Cs2BaI2Cl2 (I4/mmm)
functional: r2SCAN+rVV10 shifted to the HSE06 gap
photon energy at which the direct absorption coefficient reaches 1 μm⁻¹: 5.03 eV
computed absorption threshold measured from the band-gap energy: 0.04 eV
photon energy at which the direct absorption coefficient reaches 10 μm⁻¹: 5.57 eV
α at 589 nm (direct transitions only): 0.00 per μm
ideal solar cell efficiency for a 0.5 μm thick absorber with direct absorption only: 0.0 %

C10H10N8O6S (#15)
functional: r2SCAN+rVV10 shifted to the HSE06 gap
photon energy at which the direct absorption coefficient reaches 1 μm⁻¹: 4.32 eV
computed absorption threshold measured from the band-gap energy: 0.05 eV
photon energy at which the direct absorption coefficient reaches 10 μm⁻¹: 4.41 eV
α at 589 nm (direct transitions only): 0.00 per μm
ideal solar cell efficiency for a 0.5 μm thick absorber with direct absorption only: 0.0 %

Pb2MnCl6 (#136)
functional: r2SCAN+U+rVV10 shifted to the HSE06 gap
photon energy at which the direct absorption coefficient reaches 1 μm⁻¹: 4.53 eV
computed absorption threshold measured from the band-gap energy: 0.18 eV
photon energy at which the direct absorption coefficient reaches 10 μm⁻¹: 4.81 eV
α at 589 nm (direct transitions only): 0.00 per μm
ideal solar cell efficiency for a 0.5 μm thick absorber with direct absorption only: 0.0 %

PrHBrCl (#160)
functional: r2SCAN+rVV10 shifted to the HSE06 gap
remark: 4f levels left out
photon energy at which the direct absorption coefficient reaches 1 μm⁻¹: 4.95 eV
computed absorption threshold measured from the band-gap energy: 0.00 eV
photon energy at which the direct absorption coefficient reaches 10 μm⁻¹: 5.05 eV
α at 589 nm (direct transitions only): 0.00 per μm
ideal solar cell efficiency for a 0.5 μm thick absorber with direct absorption only: 0.0 %

SrGa2Br4 (#12)
functional: r2SCAN+rVV10 shifted to the HSE06 gap
photon energy at which the direct absorption coefficient reaches 1 μm⁻¹: 3.31 eV
computed absorption threshold measured from the band-gap energy: 0.22 eV
photon energy at which the direct absorption coefficient reaches 10 μm⁻¹: 3.39 eV
α at 589 nm (direct transitions only): 0.00 per μm
ideal solar cell efficiency for a 0.5 μm thick absorber with direct absorption only: 2.0 %

(C6H8N4)Cl2 (C2/m)
functional: r2SCAN+rVV10 shifted to the HSE06 gap
photon energy at which the direct absorption coefficient reaches 1 μm⁻¹: 3.71 eV
computed absorption threshold measured from the band-gap energy: 0.06 eV
photon energy at which the direct absorption coefficient reaches 10 μm⁻¹: 3.73 eV
α at 589 nm (direct transitions only): 0.00 per μm
ideal solar cell efficiency for a 0.5 μm thick absorber with direct absorption only: 0.5 %

Rb2AsBr5 (#107)
functional: r2SCAN+rVV10 shifted to the HSE06 gap
photon energy at which the direct absorption coefficient reaches 1 μm⁻¹: 3.60 eV
computed absorption threshold measured from the band-gap energy: 0.27 eV
photon energy at which the direct absorption coefficient reaches 10 μm⁻¹: 3.64 eV
α at 589 nm (direct transitions only): 0.00 per μm
ideal solar cell efficiency for a 0.5 μm thick absorber with direct absorption only: 0.8 %

Sr(NO3)2 (Fdd2)
functional: r2SCAN shifted to the HSE06 gap
photon energy at which the direct absorption coefficient reaches 1 μm⁻¹: 5.48 eV
computed absorption threshold measured from the band-gap energy: 0.08 eV
photon energy at which the direct absorption coefficient reaches 10 μm⁻¹: 6.53 eV
α at 589 nm (direct transitions only): 0.00 per μm
ideal solar cell efficiency for a 0.5 μm thick absorber with direct absorption only: 0.0 %

LaY2ScS6 (R3)
functional: r2SCAN+rVV10 shifted to the HSE06 gap
photon energy at which the direct absorption coefficient reaches 1 μm⁻¹: 3.47 eV
computed absorption threshold measured from the band-gap energy: 0.19 eV
photon energy at which the direct absorption coefficient reaches 10 μm⁻¹: 3.58 eV
α at 589 nm (direct transitions only): 0.00 per μm
ideal solar cell efficiency for a 0.5 μm thick absorber with direct absorption only: 1.3 %

NiTi(PO4)2 (P21/m)
functional: r2SCAN+U shifted to the HSE06 gap
photon energy at which the direct absorption coefficient reaches 1 μm⁻¹: 4.28 eV
computed absorption threshold measured from the band-gap energy: 0.09 eV
photon energy at which the direct absorption coefficient reaches 10 μm⁻¹: 4.43 eV
α at 589 nm (direct transitions only): 0.00 per μm
ideal solar cell efficiency for a 0.5 μm thick absorber with direct absorption only: 0.0 %

Ba3CaGe2O8 (#164)
functional: r2SCAN shifted to the HSE06 gap
photon energy at which the direct absorption coefficient reaches 1 μm⁻¹: 6.09 eV
computed absorption threshold measured from the band-gap energy: 0.10 eV
photon energy at which the direct absorption coefficient reaches 10 μm⁻¹: 6.77 eV
α at 589 nm (direct transitions only): 0.00 per μm
ideal solar cell efficiency for a 0.5 μm thick absorber with direct absorption only: 0.0 %

RbGaMo2O8 (P-3m1)
functional: r2SCAN shifted to the HSE06 gap
photon energy at which the direct absorption coefficient reaches 1 μm⁻¹: 5.76 eV
computed absorption threshold measured from the band-gap energy: 0.22 eV
photon energy at which the direct absorption coefficient reaches 10 μm⁻¹: 5.83 eV
α at 589 nm (direct transitions only): 0.00 per μm
ideal solar cell efficiency for a 0.5 μm thick absorber with direct absorption only: 0.0 %